Calculated properties

hexagonal Al$_2$Cu$_3$Y (No. 191), neutral interstitial N (N$_{\mathrm{i}}$), calculated in a cell of 36 atoms
functional: HSE06
density of states within about 0.4 eV of the Fermi energy: 0.336 states/eV per atom

pseudo-hollandite Cr$_5$TlS$_8$, neutral Cr vacancy (VCr) (site 2 of 3), calculated in a cell of 28 atoms
functional: HSEsol
remark: not the ground state; doubtful: a reported test of magnetic order or of stability may not show what is said of it
net μ$_{spin}$ per cell: 24 μB
highest spin magnetic moment among all atomic sites: 2.969 μB

BaAu11Zn (P-1), neutral N interstitial, 26-atom cell
functional: r2SCAN
max. displacement of host atoms: 0.153 Å

triclinic Mo$_2$Ta$_2$C$_3$ (No. 2), neutral Mo vacancy (VMo), 28-atom supercell, referenced to the pure elements
functional: PBEsol
E$_{form}$: 2.94 eV

orthorhombic InMoCr$_4$V$_6$ (No. 71)
functional: PBEsol
volume: 13.1 Å^3/atom

monoclinic Mo$_2$As$_3$ (No. 12)
functional: r2SCAN-L
density of states within about 0.4 eV of the Fermi energy: 0.438 states/eV per atom

tetragonal Al$_4$CuRh$_5$ (No. 123)
functional: PBEsol
volume: 13.0 Å^3/atom

tetragonal RhMnZr$_2$ (No. 123), (110) face, slab thickness = 9.0 Å
functional: PBEsol
mean nearest-neighbour distance: 2.674 Å
slab thickness between the outermost nuclei: 6.924 Å
shortest interatomic contact: 2.605 Å